With r²SCAN on r²SCAN+rVV10 geometries, we obtain for a surface Pd atom (bonded to 9 Pd, and to C of the adsorbate; level with the adsorbate-free surface's top heavy atom; Pd-Pd 2.76 to 2.79 Å, Pd-adsorbate C 2.22 Å) beside intact adsorbed Ru(EtCp)2 on adsorbate-free Pd(111) (surface coverage 0.95 nm⁻²) (remark: partly dissociated, with a bond stretched by over 18%) a Bader effective charge of palladium in the ground state of 0.01 e and a Bader charge on core-ionised Pd, counting the hole's positive charge of 0.20 e.